rocksalt ScN, (001) surface, 15.8 Å thick film | HSE03 | theoretical smallest direct gap: 0.760 eV; vs experiment: bulk ScN (rock-salt, Fm-3m): smallest direct gap = 2.1 eV
Pb6S5Se in C2/m | PBE (remark: doubtful: the gap is so narrow that the bands may be inverted) | hole mass (harmonic mean over directions): 0.106 m_e
TiO2 in Pnma, (010) surface, 7.5 Å thick film | PBE | ionization energy: 7.85 eV; vs experiment: TiO2 (anatase, I41/amd): ionisation energy = 7.3 eV (valence band maximum relative to vacuum)
Ga2AlP2Sb in P3m1, (11-20) surface, 8.1 Å film | PBEsol | ionization energy: 5.07 eV
Al4Se3S in P3m1, arsenic substitutional on sulfur, dopant: As, 25% | PBE+D3(BJ) (remark: doubtful) | net spin moment of the cell: 1 μB
MoSeTe in R3m | MACE-MPA-0+D3(BJ) (machine-learned potential) | shear modulus (Hill average): 26.90 GPa | Young's modulus (Hill average): 69.04 GPa | elastic constant C11: 133.2 GPa | elastic constant C12: 33.63 GPa | elastic constant C13: 27.89 GPa | elastic constant C33: 63.67 GPa
Sc2InAlO6 in R3, neutral indium vacancy, supercell size: 40 atoms | PBEsol | theoretical widest gap near the Fermi level: 3.553 eV | theoretical gap between filled and empty levels: 0.089 eV
ReTe2 in Pa-3, (001) surface, 6.5 Å film | PBEsol | work function: 4.02 eV
SiO2 in Pna21, (010) surface, 10.7 Å thick film | PBE | electron affinity: 4.33 eV; vs experiment: SiO2 (phase not stated): electron affinity = 0.9 eV
marcasite FeS2, antimony substitutional on sulfur, 1 out of 16 | r2SCAN | net spin moment of the cell: 1 μB | largest spin moment on one atom: 0.353 μB
In2GaP3 in P3m1 | PBEsol | theoretical band gap: 0.53 eV
CoFe in P-6m2 | r2SCAN | density of states within about 0.2 eV of the Fermi level: 1.149 states/eV per atom | mean Fermi velocity: 2.815 10⁵ m/s | spin polarisation near the Fermi level: -77.89 % | largest spin moment on one atom: 2.798 μB; vs experiment: CoFe (Pm-3m): ordered moment = 2.9 μB (for Fe)
AlB2-type HfB2 in P6/mmm, Mg substituting for Hf, 25% Mg | revPBE | density of states within about 0.4 eV of the Fermi level: 0.151 states/eV per atom
In4Se3S in Cm | MACE-MPA-0+D3(BJ) (machine-learned potential) | shear modulus (Hill average): 16.84 GPa | Young's modulus (Hill average): 42.41 GPa
Ni2In3, (0001) slab, approximately 10 Å thick, with Au on the outermost In sites | PBEsol (remark: doubtful) | distance from a replaced site to the nearest atom of the rest of the film: 2.525 Å
HgSO4, gold substitutional on mercury in a sheet, 1 out of 4 | PBE | electron affinity: 6.57 eV